When carbon trapped by the aluminum vacancy in Al$_{3}$Sc (space group Pm-3m, cubic) (C coordination: 3 Al + 2 Sc) is calculated with DFT (r2SCAN), the net Bader charge of carbon is -2.76 e and the Bader atomic volume of carbon is 19.1 Å³.
We ran DFT (r2SCAN) on an H atom (neighbours Ga at 1.65 Å (which has 3 O), In at 1.95 Å (5 O); nearest O at 2.52 and 2.61 Å) at an O vacancy holding two H (charge +2; as one H on metal and a hydroxyl; the missing O was bonded to 1 In and 2 Ga; nearest metals In at 2.0 Å, Ga at 2.2 Å, Ga at 2.2 Å, Ga at 3.2 Å and In at 3.3 Å) in amorphous ternary oxide containing indium and gallium in a mole ratio of 1 to 1 (remark: such values missed their lab check, which had only other elements; a learned potential made the glass; the structure isn't a minimum in HSE06) and found that its ²H quadrupole coupling constant C_Q is 0.075 MHz and its electric field gradient asymmetry parameter is 0.21.
When a single N-for-O substitution in an amorphous oxide with cation composition In:Ga:Zn = 4:2:3 (mean across sites) is calculated with hybrid DFT (HSE06) (remark: a learned potential made the glass; not checked against measurements, and a related check on crystals missed; a single hole may be bound too weakly), the effective two-electron correlation energy (U_eff) is 0.02 eV.
When a top Al atom (originally bonded to 3 O and 3 F) carrying 1 H (the surface has 1 F fewer) on fluorinated α-Al$_{2}$O$_{3}$(0001), θ(F) = 15.3 nm⁻² (1.37 nm² surface cell) is calculated with r²SCAN+rVV10, the QTAIM charge of the Al atom is 2.58 e, the outward movement of the Al atom is 0.01 Å, the bond length from the Al atom to its nearest bonded surface atom is 1.76 Å and the remaining back-bond count of the Al atom to the surface is 5.
When a single Mg atom inserted into an amorphous SiCN:H network with 39 at.% H (in charge state +1, E$_{F}$ = (E$_{VBM}$ + E$_{CBM}$)/2, averaged over the most favourable site per cell) is calculated with PBEsol on r²SCAN geometries (remark: not checked against measurements; the glass is a bond-switching model; charge or spin leaves the guest in some cells; the glass settled further in some cells), the solution energy with respect to elemental bulk Mg is 1.27 eV and the insertion energy relative to an isolated Mg atom is -0.45 eV.
We ran HSE06 on r²SCAN geometries on an O atom (bonded to 1 Ga and 3 Zn; 3.60 Å from the defect) at interstitial H (charge -1; as a hydroxyl; nearest metals Zn at 2.3 Å, In at 2.6 Å, Ga at 2.7 Å, In at 2.8 Å and Ga at 2.8 Å) in amorphous phase of In-Ga-Zn-O with 1:1:4 cation stoichiometry (remark: such values missed their lab check; a learned potential made the glass; it may ionize in a larger cell; metals trap two of the electrons, and in HSE06 such forms are almost never as stable as charge +1) and found that its ¹⁷O quadrupolar coupling constant C_Q is 2.81 MHz.
We ran BEEF-vdW on rescaled rev-vdW-DF2 geometries on arsenic incorporated substitutionally at one lattice site 4.0 Å into ferromagnetic cobalt from its (0001) surface (remark: the same calculation in rev-vdW-DF2 missed its lab check on pure metals) and found that its formation energy of substitutional As on the Co site relative to AsH$_{3}$(g) − 3/2 H$_{2}$(g) and ferromagnetic Co(s) is -0.62 eV.
We ran transition-state theory on rev-vdW-DF2//r²SCAN+rVV10 on the etch step (*O)2SiF2 + HF(g) + NH3(g) → (*O)SiF3 + *OH + NH3(g) (HF breaking the Si-O back bond, with NH3 as the proton's relay; once the site has reacted with 1 HF) on OH-covered amorphous SiO$_{2}$ (4.1 nm⁻²) (reactant-state bonds at one Si centre: r(Si–F) = 1.57/1.58 Å, r(Si–O) = 1.59/1.61 Å, cell area = 1.45 nm²) (remark: r2SCAN+rVV10 missed its lab check on barriers; a higher saddle may lie on the way; one patch of a glass that a learned potential made; one site of one small amorphous model; the products lie above the transition state; the surface is metastable, as it has a lower form) and found that its common logarithm of the elementary-step rate constant in s⁻¹ at 25 °C, referenced to the adsorbed state is 1.4, its common logarithm of the elementary-step rate constant in s⁻¹ at 250 °C, referenced to the adsorbed state is 6.1 and its common logarithm of the elementary-step rate constant in s⁻¹ at 600 °C, referenced to the adsorbed state is 8.6.
When the reaction Al-O + NH3 → Al-NH2 + H-O of one molecule with one Al-O bond in amorphous-phase HfAl$_{2}$O$_{5}$ (attack at Al with 4 O nearest neighbors, breaking a typical 1.79 Å bond to O, which has 1 Al and 2 Hf neighbors and bond angles of 120° and 128° with that bond) is calculated with r²SCAN+rVV10 (remark: this method missed its lab check on reaction energies; a learned potential made the glass; other bonds change too; the search is unsure in glasses with a metal; the attacked bond doesn't fully break), the reaction energy relative to the gas-phase molecule and the pristine glass (negative = exothermic) is 1.50 eV.
When dangling bond on a silicon atom with two nitrogen and one oxygen nearest neighbors, in the vicinity of the Si$_{4}$O$_{5}$N$_{2}$/Si(001) interface (1.9 Å into the amorphous Si4O5N2 from interface 1, total charge 0, reaction: Si-H + NH3 → Si-NH2 + H2) is calculated with DFT (r2SCAN) (remark: one path at one site in one model; an end point may not be fully relaxed; the path dips below its start; not checked against measurements), the reaction energy is -0.13 eV.
When Co on Ge's site in zinc-blende GeSi (space group F-43m) is calculated with DD-RSH-CAM (remark: this method missed its lab check), the maximum stable charge state, q$_{max}$ is 0.00 e.
When a vacancy of Si next to interstitial H in Si2N2O (space group Cmc21) (charge -3) is calculated with DFT (r2SCAN) (remark: such values missed their lab check), the initial-state O 1s BE shift vs. pristine bulk (one atom, 1.3 Å from defect center) is -2.64 eV, the initial-state N 1s BE shift vs. pristine bulk (one atom, 1.8 Å from defect center) is -4.10 eV, the initial-state N 1s BE shift vs. pristine bulk (one atom, 2.1 Å from defect center) is -4.36 eV, the initial-state N 1s BE shift vs. pristine bulk (one atom, 2.2 Å from defect center) is -4.33 eV, the initial-state N 1s BE shift vs. pristine bulk (one atom, 3.3 Å from defect center) is -2.26 eV and the initial-state O 1s BE shift vs. pristine bulk (one atom, 3.3 Å from defect center) is -2.00 eV.